First-principles data

According to LDA, a (010)-oriented Pb4SnS4Se surface in Cm (8.4 Å film) (remark: doubtful: it includes the strain energy of another functional's geometry) has an E_surf of 0.5 J m⁻².

At the PBEsol level, a (001)-oriented Fe2Pd5 surface in C2/c (10.5 Å film) shows an E_surf of 2.0 J m⁻².

At the PBEsol level, a (100)-oriented Hf2TaNbGe2 surface in Immm (7.6 Å film) shows an E_surf of 2.5 J m⁻².

At the HSE06 level, a (11-20)-oriented SrAuAg surface in P-6m2 (11.8 Å film) (remark: doubtful: it includes the strain energy of another functional's geometry) shows an E_surf of 0.7 J m⁻².

At the PBEsol level, a (10-10)-oriented RhNiP surface in P-62m (10.2 Å film) shows an E_surf of 1.8 J m⁻².

According to LDA, a (010)-oriented CoPTe surface in P21/c (8.7 Å film) (remark: doubtful: it includes the strain energy of another functional's geometry) has an E_surf of 1.3 J m⁻².

At the MACE-MPA-0 (machine-learned potential) level, a (010)-oriented Hf2ZrTiN2 surface in Amm2 (11.2 Å film) shows an E_surf of 2.0 J m⁻².

According to PET-OMat-S (machine-learned potential), a (100)-oriented Nb2Fe surface in I4/mcm (9.0 Å film) has an E_surf of 2.3 J m⁻².

According to GAM, a (11-20)-oriented Cr2GaN surface in R3m (8.5 Å film) (remark: doubtful: it includes the strain energy of another functional's geometry) has an E_surf of 1.3 J m⁻².

According to PBEsol, a (010)-oriented PtAu4Ag surface in Cmc21 (22.1 Å film) (remark: doubtful: the cells may differ in a second way, such as a distortion that only some of them made, so their differences needn't come from the stated change) has an E_surf of 1.2 J m⁻².

At the PBEsol level, a (100)-oriented TiNbGe2Si2 surface in C2 (4.3 Å film) shows an E_surf of 1.7 J m⁻².

At the HSE06 level, a (111)-oriented WAl surface in Fd-3m (10.8 Å film) (remark: doubtful: it includes the strain energy of another functional's geometry) shows an E_surf of 2.3 J m⁻².

At the HSE06 level, a (0001)-oriented PdAu2Zn2 surface in R-3m (9.5 Å film) (remark: doubtful: it includes the strain energy of another functional's geometry) shows an E_surf of 1.0 J m⁻².

According to HSE06, the (11-20) surface of Na5HCl4 in R-3m (3.9 Å film) has an E_surf of 0.3 J m⁻².

According to PBEsol+D3(BJ), a (100)-oriented Ga2BN2P surface in Imm2 (8.0 Å film) (remark: doubtful: it includes the strain energy of another functional's geometry) has an E_surf of 1.8 J m⁻².

At the r2SCAN level, a (100)-oriented Ni3Al surface in Pmmn (8.1 Å film) shows an E_surf of 2.1 J m⁻².